At the vdW-DF2 level, the (010) Cd3S3Te2Zn2 surface in #8 (slab thickness = 4.2 Å) (remark: doubtful: it includes the strain energy of another functional's geometry) shows a specific surface energy of 0.26 J/m².

At the N12 level, the (110) CuFe2Ni3 surface in #123 (slab thickness = 3.5 Å) (remark: doubtful: it includes the strain energy of another functional's geometry) shows a specific surface energy of 2.42 J/m².

According to HISS+SOC, the (11-20) MgSe3TeZn3 surface in #160 (slab thickness = 4.1 Å) (remark: doubtful: it includes the strain energy of another functional's geometry) has a specific surface energy of 0.30 J/m².

At the r²SCAN level, the (100) BrF2K3 surface in #71 (slab thickness = 6.4 Å) shows a specific surface energy of 0.33 J/m².

According to GGA-PBEsol, the (100) Mg2Te5Zn3 surface in #119 (slab thickness = 6.6 Å) has a specific surface energy of 0.36 J/m².

At the LDA level, the (010) Al3La3Si surface in #44 (slab thickness = 6.6 Å) (remark: doubtful: it includes the strain energy of another functional's geometry) shows a specific surface energy of 1.23 J/m².

According to GGA-PBEsol, the (110) Mo3W surface in #225 (slab thickness = 8.9 Å) has a specific surface energy of 3.28 J/m².

According to BEEF-vdW, the (100) surface of Ni6SnTeSe in I4mm (7.4 Å film) (remark: doubtful: it includes the strain energy of another functional's geometry) has a specific surface energy of 1.13 J/m².

At the GGA-PBEsol level, the (11-20) CsIrS2 surface in #194 (slab thickness = 5.6 Å) shows a specific surface energy of 0.75 J/m².

According to HISS, the (110) IrLiSbSc surface in #216 (slab thickness = 9.0 Å) (remark: doubtful: it includes the strain energy of another functional's geometry) has a specific surface energy of 1.21 J/m².

At the PET-OMat-S (machine-learned potential) level, the (100) Ag2CuSn surface in #59 (slab thickness = 6.9 Å) shows a specific surface energy of 0.66 J/m².

At the HSE level, the (101) Ca9In4 surface in #87 (slab thickness = 9.8 Å) (remark: doubtful: it includes the strain energy of another functional's geometry) shows a specific surface energy of 0.59 J/m².